Task: estimate the r2SCAN+rVV10 result for the band of the Si-O stretch of O bonded to Hf and Si (mixed with the O-C stretch of CH2 bonded to C and O; one mode per cell) at the reacting site after the step O-H* + Hf(OEt)4 → O-Hf(OEt)3* + EtOH on α-cristobalite SiO2(101) with 4.9 single silanols per nm² (1.6 nm² cell) (remark: the product may have lower forms).
Answer: average length of the stretching bonds 1.593 Å, interatomic force constant along the bond axis, from the Cartesian Hessian 28.9 eV/Å² and contribution of the assigned motion to the band 45 %